First-principles data

DFT (PBEsol) run on TaRuP (F-43m) finished: E_f = -0.54 eV atom⁻¹
PET-OMat-S (machine-learned potential) run on Sr₃CdIn₂ (P4/mmm) finished: minimum optical phonon frequency ω_min at the Γ point (imaginary modes negative) = 53.65 1/cm
rev-vdW-DF2 run on Sr₂PbS₄ (P2₁/m) finished: average electron effective mass = 0.38 mₑ
PET-OMAD-S (machine-learned potential) run on CaTlInBr₃Cl (Cm) finished: E_f = -1.41 eV atom⁻¹
DFT (PBEsol) run on ScPd2InGa2 (P-3m1) finished: volume = 16.9 Å^3/atom
DFT (PBEsol) run on CuAlSn₂O₆ (R3), at 16 GPa finished: near-Fermi-level density of states (DOS, window half-width ≈ 0.2 eV) = 0.625 states/eV per atom
DFT (PBEsol) run on Y₆Pd₂LiZn₃ (I4mm) finished: minimum optical phonon frequency ω_min at the Γ point (imaginary modes negative) = 48.60 1/cm
r2SCAN meta-GGA run on cubic inverse perovskite Sr₃SiO finished: calculated density = 3.992 g/cm3, average distance from each atom to its closest neighbor = 2.726 Å, unit cell dimension a = 5.035 Å, ⟨d_NN⟩ (Si site, 12-fold coordination) = 3.561 Å
DFT (PBEsol) run on ordered Zn₀.₂₅Cd₀.₂₅Hg₀.₅S (I-4) finished: volume = 23.5 Å^3/atom
HSE06 hybrid DFT run on K2CuBr (Cmcm) finished: calculated electronic band gap = 0.00 eV
PET-OMat-S (machine-learned potential) run on ordered Sr₀.₅Ca₀.₅Ir₂Ge₂ (Cmmm), +1.5% biaxial strain in the (001) plane finished: volume = 19.3 Å^3/atom
r2SCAN meta-GGA run on SrPd2As2 (I4/mmm) finished: minimum optical phonon frequency ω_min at the Γ point (imaginary modes negative) = 32.04 1/cm
DD-r2SCANH run on InScO₃ (R3c) finished: calculated electronic band gap = 5.39 eV
PBEsol+D3(BJ) run on Na₂AgCl₃ (Immm), -2% biaxial strain in the (001) plane finished: volume = 19.8 Å^3/atom
r2SCAN meta-GGA run on SrCu₂Te₂ (I4/mmm), -2.4% uniaxial strain along [100] finished: strain-induced change in total energy = 4.241 meV/atom, longitudinal stress in uniaxial tension (+) or compression (−) = -2.342 GPa
DFT (PBEsol) run on Ga2Al3N5 (R3m) (remark: without LO-TO splitting) finished: highest phonon wavenumber at q = 0 (without LO–TO splitting) = 824 1/cm